Simulation summary

crystal, symmetry, method, remark, ΔH_mix relative to Pb5SSe4 (Immm) and Pb5STe4 (Immm) [meV/atom]
ordered PbS0.2Te0.6Se0.2, Imm2, GFN1-xTB (tight binding), doubtful: the cell and its end members may not have kept one structure, 11.67